Simulation summary

We ran r²SCAN on a neutral Ga interstitial in Ga6NAs4Sb (space group Cm) (36-atom cell) and found that its largest displacement magnitude among host-lattice atoms is 1.204 Å. We ran r²SCAN on a neutral B interstitial in YScRuAg (space group P4mm) (32-atom cell) and found that its largest displacement magnitude among host-lattice atoms is 0.226 Å. When a neutral Ir-on-La antisite (site 3 of 3) in La7Ir3 (space group P63mc) (40-atom cell) is calculated with r²SCAN, the largest displacement magnitude among host-lattice atoms is 0.470 Å. When a neutral N interstitial in Ti8N4O (space group P-4m2) (26-atom cell) is calculated with r²SCAN, the largest displacement magnitude among host-lattice atoms is 0.041 Å. When a V_U (q = 0) center in UCs2O4 (space group No. 65) (28 atoms per supercell) is calculated with GGA-PBEsol, the largest displacement magnitude among host-lattice atoms is 1.288 Å. We ran r2SCAN+D3(BJ) on a Ta_i (q = 0) center in W3TaS4Se4 (space group No. 44) (24 atoms per supercell) (remark: doubtful: the cells may differ in a second way, such as a distortion that only some of them made, so their differences needn't come from the stated change) and found that its largest displacement magnitude among host-lattice atoms is 0.923 Å. When a Re_i (q = 0) center in ReRb2Br6 (space group No. 225) (36 atoms per supercell) is calculated with r²SCAN (remark: not the ground state), the largest displacement magnitude among host-lattice atoms is 1.024 Å. We ran r²SCAN on an Al_i (q = 0) center in Al3Ga3N5P (space group No. 8) (36 atoms per supercell) and found that its largest displacement magnitude among host-lattice atoms is 1.554 Å. When a He_i (q = 0) center in Al2CdTe4 (space group No. 111) (28 atoms per supercell) is calculated with r²SCAN, the largest displacement magnitude among host-lattice atoms is 0.110 Å. We ran GGA-PBEsol on a H_i (q = 0) center in CrTi3N4 (space group No. 47) (32 atoms per supercell) and found that its largest displacement magnitude among host-lattice atoms is 0.253 Å. We ran r²SCAN on a Hg_i (q = 0) center in ZnHg3CdS5 (space group No. 8) (30 atoms per supercell) and found that its largest displacement magnitude among host-lattice atoms is 1.393 Å. We ran r²SCAN on a H_i (q = 0) center in Al5As3Se3 (space group No. 6) (33 atoms per supercell) and found that its largest displacement magnitude among host-lattice atoms is 0.172 Å. When a H_i (q = 0) center in CoRuY2Si2 (space group No. 115) (24 atoms per supercell) is calculated with r²SCAN, the largest displacement magnitude among host-lattice atoms is 0.095 Å. When a C_i (q = 0) center in SnAlTi2 (space group No. 123) (32 atoms per supercell) is calculated with r²SCAN, the largest displacement magnitude among host-lattice atoms is 0.061 Å. We ran r²SCAN on a Sc_i (q = 0) center in ScRbCs2At6 (space group No. 225) (30 atoms per supercell) and found that its largest displacement magnitude among host-lattice atoms is 0.992 Å. When a Sn_i (q = 0) center in SnBa3N (space group No. 221) (40 atoms per supercell) is calculated with r²SCAN, the largest displacement magnitude among host-lattice atoms is 0.977 Å. When a H_i (q = 0) center in Al2GaAg3 (space group No. 59) (24 atoms per supercell) is calculated with r²SCAN, the largest displacement magnitude among host-lattice atoms is 0.184 Å. When a neutral Cu interstitial in Al2NP (space group P-4m2) (32-atom cell) is calculated with r²SCAN, the largest displacement magnitude among host-lattice atoms is 1.639 Å. When a neutral N interstitial in Mo2Rh5Co (space group Amm2) (32-atom cell) is calculated with GGA-PBEsol, the largest displacement magnitude among host-lattice atoms is 0.166 Å. When a Cu_i (q = 0) center in Zn3BeS4 (space group No. 215) (32 atoms per supercell) is calculated with r²SCAN, the largest displacement magnitude among host-lattice atoms is 0.123 Å. When a Zn_i (q = 0) center in Sn3Zn6Ba2 (space group No. 157) (33 atoms per supercell) is calculated with GGA-PBEsol, the largest displacement magnitude among host-lattice atoms is 1.155 Å. When a Mo_i (q = 0) center in Sn3MoS4Te4 (space group No. 8) (24 atoms per supercell) is calculated with r²SCAN, the largest displacement magnitude among host-lattice atoms is 0.810 Å. When a H_i (q = 0) center in Cr2MoNbC2 (space group No. 99) (24 atoms per supercell) is calculated with r²SCAN, the largest displacement magnitude among host-lattice atoms is 0.110 Å. When an O_i (q = 0) center in CrInCs2Br6 (space group No. 225) (30 atoms per supercell) is calculated with HSE (remark: not the ground state), the largest displacement magnitude among host-lattice atoms is 1.642 Å.